Sn/Cu(111) (single adatom) by RPBE (remark: the same calculation in r2SCAN+rVV10 missed its lab check on metal adatoms) → adsorption energy from the free atom (negative if bound) -2.833 eV
(101) surface of α-cristobalite SiO$_2$ with a single-silanol density of 4.9 nm⁻², C atom (in C13H17Hf; bonded to 3 H and C; one of 2 alike) of the adsorbed product of the step O-H* + Hf(MeCp)2Me(OMe) → O-Hf(MeCp)2Me* + MeOH, coverage 0.61 per nm² by r2SCAN ΔSCF on r2SCAN+rVV10 geometries (remark: not checked against measurements; the product may have lower forms) → core-level C 1s binding-energy shift (relative to C bonded to 3 H and C in gaseous Hf(MeCp)2Me(OMe)) -0.32 eV, initial-state part of the C 1s shift (relative to C bonded to 3 H and C in gaseous Hf(MeCp)2Me(OMe)) 0.40 eV
amorphous Ga-Zn oxide (Ga:Zn = 1:2), Zn atom (bonded to 4 O at 1.91 to 2.11 Å) (the lower in coupling of 2 such), defect-free, quenched sample 5 by r2SCAN (remark: such values missed their lab check; a learned potential made the glass) → quadrupole coupling C_Q of ⁶⁷Zn -18.5 MHz, field-gradient asymmetry η 0.29
β-Si$_3$N$_4$(0001) with 6.0 NH$_2$/nm² and 6.0 NH/nm², band of the C-C stretch of CH bonded to two C and Ru (mixed with the bend of CH bonded to two C and Ru; 2 modes per cell) at the reacting site after the step N-H* + Ru(EtCp)(dmpd) → N-Ru(EtCp)* + Hdmpd (dmpd = 2,4-dimethylpentadienyl), 1.5 nm² cell by PBEsol (remark: not checked against measurements; the product may have lower forms; rough, from few k-points) → infrared intensity (per cell, summed over both in-plane directions) 4.0 km/mol
Cl/Ge(001)-(2×1), Cl-covered everywhere but the reaction site, reaction SnCl2(g) → SnCl2* (addition to dangling bonds; the Sn atom bridges the two sites) at the two atoms of one dimer (bare Ge and bare Ge), 2.56 nm² cell by HSE06-D3(BJ)//r2SCAN+rVV10 (remark: not checked against measurements; one of the step's bonds has already formed) → adsorption energy before reaction (negative if bound) -1.03 eV
isolated GaN(0001) slab of 7 cation planes built from the P6_3mc wurtzite phase, 2×2 cell, with 3 × (OH⁻ added on the positive face and H⁺ added on the negative face), doped with 1 Al for Ga per 35 Å² cell, dopants in the middle layers by r2SCAN on r2SCAN+rVV10 geometries (remark: not checked against measurements; sensitive to the arrangement of H; its sign can depend on which middle layer the dopants took) → change on doping in the vacuum-level step (polarization's positive face minus polarization's negative face) 0.05 eV
Ru (P63/mmc), Cu-C pair (Cu on Ru's site and interstitial C), 96-site supercell by PBEsol on rescaled r2SCAN geometries (remark: not checked against measurements) → binding energy (of the most stable configuration found, positive if they attract) 0.186 eV
Ta (Im-3m), P migration by the interstitial mechanism, at the highest saddle for diffusion in three dimensions, P next to 8 Ta by r2SCAN (remark: rough, from a coarse k-mesh) → relaxation volume 20.5 Å³
reaction ZrCl4* + Al* → ZrCl3* + AlCl* on Al-terminated D023-ZrAl3(110) by RPBE//rev-vdW-DF2 (remark: this method puts whole depositions too far uphill) → reaction energy (each species adsorbed separately) 0.59 eV
HfSiO$_4$ film on the Si(001) substrate, O atom (bonded to 2 Hf at 1.92 to 1.93 Å with an angle of 135°; 1.2 Å from the defect's centre; 2.5 Å into the amorphous HfSiO4 from the interface) at an O vacancy (charge 0; 2.8 Å into the amorphous HfSiO4 from the interface) in a stack by HSE06 ΔSCF (remark: atoms' shifts narrowly missed their lab check; one small model of the interface; includes a wider rearrangement of the stack; atoms move off their sites) → core-level O 1s binding-energy shift (relative to the mean line inside the amorphous HfSiO4 without the defect) -1.25 eV
WSi$_2$(110)/w-Al$_{0.86}$B$_{0.14}$N(0001)/WSi$_2$(110) heterostructure under short-circuit boundary conditions, 8 cation planes thick, ordered alloy with zigzag chains of the rarer cation, tetragonal WSi2 strained to fit the film, single domain, at the interface that the polarization points toward by r2SCAN+rVV10 (remark: not checked against measurements; an interface reacted) → areal density of contacts from the film's Al to the electrode's Si 7.2 per nm², shortest length of contacts from the film's Al to the electrode's Si 2.47 Å, mean length of contacts from the film's Al to the electrode's Si 2.65 Å, areal density of contacts from the film's N to the electrode's W 1.8 per nm², shortest length of contacts from the film's N to the electrode's W 2.56 Å, mean length of contacts from the film's N to the electrode's W 2.56 Å
the second transition state in the aqueous cleavage of the In-P bond of In(OH)2(H2O)-PH2 (a cluster model of InP) by HF, 2 further explicit waters, etchant at 1 mol/L, a path on which the metal first binds the new group; at this point: In-F forms and In-O breaks by B3LYP-D4/C-PCM → In-P distance (bond to the leaving group) 2.785 Å, magnitude of the imaginary frequency 115 cm-1, In-F distance (forming bond) 2.586 Å, angle between the forming bond and the bond to the leaving group 139 degrees
an O vacancy in amorphous In-W oxide (In:W = 5:1), mean over sites by HSE06 (relaxed in HSE06) (remark: a learned potential made the glass; not checked against measurements; the RPA puts such levels lower in energy; single trapped electrons weren't searched, and may be lower in hybrids; leaves out sites that trap nothing; at some sites another trap is over 1 eV lower) → transition level below conduction band (+2/0) 0.00 eV, transition level below conduction band (+2/0, after any downhill hop at each charge) -0.17 eV, transition level below conduction band (+2/0, with both charges kept at one site) 0.29 eV
NbN (P$\bar{6}$m2), nitrogen-site iron by r2SCAN (remark: not checked against measurements) → solution energy (against bulk Fe and N2) 8.96 eV
periclase (MgO), complex formed by magnesium-site scandium and magnesium-site scandium, in its lowest form at each charge by r2SCAN (remark: not checked against measurements) → transition level above valence band (+1/0) 5.15 eV, pressure coefficient of the transition level's height above the valence band (+1/0) 7 meV/GPa, pressure coefficient of the transition level's depth below the conduction band (+1/0) 54 meV/GPa
N/InP(110) with 2.7 N atoms nm⁻² adsorbed on the originally clean surface, reaction 1/2 N2(g) → N(surface), 1.47 nm² cell by rev-vdW-DF2//r2SCAN+rVV10 (remark: r2SCAN+rVV10 missed its lab check on metals; a rebuilt layer, which a real surface needn't reach) → mean reaction energy (from zero up to this coverage) 0.10 eV, mean reaction energy (from 1.4 per nm² up to this coverage) -0.48 eV
polar Pca2₁ phase of HfO$_2$ with 6.25 cat.% Er and compensating vacancies on 1.56% of O sites, clamped to the polar phase's (111) plane at -2% biaxial strain, in its own lowest orientation, one quasi-random Hf30Er2O63 cell by LDA (remark: not checked against measurements) → energy relative to the polar Pca21 film -0.7 meV per formula unit
hydroxylated wurtzite ZnO(0001) (5.6 bridging OH/nm²), F atom (bonded to Cl; accepting an H bond from O) of intact adsorbed ClF3, coverage 0.92 per nm² by r2SCAN ΔSCF on r2SCAN+rVV10 geometries (remark: not checked against measurements; the slab has an unscreened polarization field; partly dissociated, with a bond stretched by over 18%; at best metastable, as a reacted form is lower; a bond of the surface opens; less sure, as electrons probably drifted into a level that the hole pulls down) → core-level F 1s binding-energy shift (relative to F bonded to Cl in gaseous ClF3, 1.61 Å from its heavy neighbour) -8.23 eV, final-state (screening) part of the F 1s shift (relative to F bonded to Cl in gaseous ClF3, 1.61 Å from its heavy neighbour) -2.32 eV
P (Cmce), (010) cleavage, black-phosphorus-type structure, axes a < c < b, cut between atomic planes 3.22 Å apart by r2SCAN+rVV10 (remark: on a k-mesh that may miss the band edges) → theoretical band gap (at a rigid opening of 0.15 Å) 0.00 eV, theoretical band gap (at a rigid opening of 0.3 Å) 0.02 eV, theoretical band gap (at a rigid opening of 0.45 Å) 0.03 eV, theoretical band gap (at a rigid opening of 0.6 Å) 0.05 eV, theoretical band gap (at a rigid opening of 0.64 Å) 0.05 eV, theoretical band gap (at a rigid opening of 0.8 Å) 0.07 eV
polar orthorhombic (space group No. 29) HfO$_2$ co-substituted with La (12.5% of cation sites) and Si (6.25% of cation sites) plus compensating O-site vacancies (3.12% of O sites), stress-free, one quasi-random Hf26La4Si2O62 cell, single domain, axis 1 the long one and 3 along the polarization as counted from fluorite by HSE06 (remark: not checked against measurements) → elastic constant C11 284 GPa, elastic constant C22 346 GPa, elastic constant C33 330 GPa, elastic constant C23 127 GPa, elastic constant C13 89 GPa, elastic constant C12 129 GPa
interstitial B near the interface of SiO2 on Si3N4, 1.1 Å into the amorphous Si3N4 from interface 2, bonded to 1 N + 2 O at charge +3, bonded to 1 N + 1 O + 1 Si at charge -1 by TASK (remark: one site in one model; includes a wider rearrangement of the stack; not converged with the cell's size; the same calculation in HSE06 missed its lab check) → effective correlation energy U (charge 0) -2.26 eV
ZnTe (F$\bar{4}$3m), zinc-site calcium, in the growth that favours it most, with chemical potentials relative to the elements of -2.76 eV for Ca and 0 eV for Zn by r2SCAN+rVV10 with HSE06 band edges (remark: not checked against measurements) → formation energy with Fermi level at valence band top (charge 0) 1.44 eV, formation energy with Fermi level in mid gap 1.44 eV
amorphous oxide of Ga and Zn in the atomic ratio 5:1, Ga atom (bonded to 5 O; 3.52 Å from the defect) at an O vacancy holding one H (charge -1; as H on metal; the missing O was bonded to 2 Ga and 1 Zn; nearest metals Ga at 1.4 Å, Ga at 1.8 Å, Zn at 2.8 Å, Ga at 3.2 Å and Ga at 3.3 Å) by r2SCAN (remark: such values missed their lab check; a learned potential made the glass; metals trap two of the electrons) → quadrupole coupling C_Q of ⁷¹Ga -13.9 MHz, field-gradient asymmetry η 0.71
amorphous oxide with a metal composition of In:Ga:Zn = 1:3:6, O atom (bonded to 1 In, 2 Ga and 1 Zn at 1.88 to 2.23 Å), defect-free, quenched sample 6 by r2SCAN (remark: such values missed their lab check; a learned potential made the glass) → quadrupole coupling C_Q of ¹⁷O -1.62 MHz, field-gradient asymmetry η 0.39
the aqueous cleavage of the Si-N bond of Si(NH2)2(OH)-NH2 (a cluster model of silicon nitride) by H2PO4⁻, 3 further explicit waters, etchant at 1 mol/L, associative path by PBE0-D3(BJ)/SMD//B3LYP-D4 (remark: this method missed its lab check) → Gibbs energy of the reactant complex relative to the separated reactants (25 °C) -2.9 kJ/mol, Gibbs energy of the first transition state relative to the separated reactants (Si-O forms, 25 °C) 22.5 kJ/mol, Gibbs energy of the intermediate relative to the separated reactants (adduct, 25 °C) -30.4 kJ/mol, Gibbs energy of the second transition state relative to the separated reactants (Si-N breaks, 25 °C) -15.5 kJ/mol, Gibbs energy of the product complex relative to the separated reactants (25 °C) -73.6 kJ/mol
Si$_{32}$P$_4$O$_{74}$ model of phosphosilicate glass with one phosphorus atom per eight silicon atoms, reaction P=O + H2 → P(H)-OH of one molecule with one P=O bond, at one 1.45 Å bond picked for a low product, with the attacked P bonded to 4 O, and the double bond's O to 1 P by r2SCAN+rVV10 (remark: barely checked against measurements; the glass is a bond-switching model; other bonds change too; probably about 0.2 eV too low, to judge by coupled cluster on molecules; the highest of 2 saddles; a higher saddle may lie on the way) → transition-state energy (relative to the free gas and the empty glass) 1.71 eV, activation barrier (from the molecule's lowest state beside the bond) 1.82 eV
ordered Hf$_{0.5}$Zr$_{0.5}$O$_2$ (Pc), complex formed by hafnium-site magnesium and a vacant oxygen site, polar orthorhombic phase, Hf and Zr in alternate (001) planes, charge +1, spin 1/2, on the O site with 2 Hf and 1 Zr at a mean 2.11 Å, about C1 symmetry, nucleus: O with 2 Zr at 2.15 to 2.26 Å and 1 Mg at 2.21 Å, with the most spin by PBEsol on HSE06 geometries (remark: this charge is never the stable one) → isotropic ¹⁷O hyperfine coupling a -23.9 MHz, axial ¹⁷O hyperfine coupling b (A∥ = a + 2b) -89.7 MHz, quadrupole coupling eQVzz/h of ¹⁷O -9.47 MHz, net spin on the atom (in its Voronoi cell) 0.606 electrons
amorphous oxide with a metal composition of In:Ga:Zn = 2:3:1, Zn atom (bonded to 4 O; 2.80 Å from the defect) at an O vacancy holding two H (charge +2; as one H on metal and a hydroxyl; the missing O was bonded to 1 In, 2 Ga and 1 Zn; nearest metals Ga at 1.8 Å, Ga at 2.3 Å, In at 2.4 Å, Zn at 2.8 Å and Ga at 3.4 Å) by r2SCAN (remark: such values missed their lab check; a learned potential made the glass) → quadrupole coupling C_Q of ⁶⁷Zn 37.2 MHz, field-gradient asymmetry η 0.74
amorphous oxide of In and Zn in the atomic ratio 1:3, O atom (bonded to 1 In and 3 Zn; 3.18 Å from the defect) at interstitial H (charge -1; as H on metal; nearest metals Zn at 1.7 Å, In at 1.9 Å, Zn at 2.2 Å, In at 2.5 Å and Zn at 2.9 Å) by HSE06 on r2SCAN geometries (remark: such values missed their lab check; a learned potential made the glass; usually not the lowest form at this charge) → quadrupole coupling C_Q of ¹⁷O 3.43 MHz
zircon (ZrSiO$_4$), silicon-site zinc, in the growth that favours it most, with chemical potentials relative to the elements of -2.18 eV for Zn and -7.11 eV for Si by r2SCAN with HSE06 band edges + a polaron self-interaction correction (remark: not checked against measurements) → formation energy with Fermi level at valence band top (charge -1) 5.83 eV
orthorhombic Sb$_2$Se$_3$ (Pnma), phosphorus in an interstitial position by r2SCAN+rVV10 with HSE06 band edges (remark: a lower state may be missing; a further charge may be stable) → highest stable charge 3 e, lowest stable charge -1 e
gas-phase ligand exchange Pt(CH3)3Cp + Zn(C2H5)2 → Pt(C2H5)(CH3)2Cp + Zn(C2H5)(CH3) by PW6B95-D3(BJ)//ωB97X-D3(BJ) (remark: not checked against measurements) → reaction enthalpy at 298 K -21.7 kJ/mol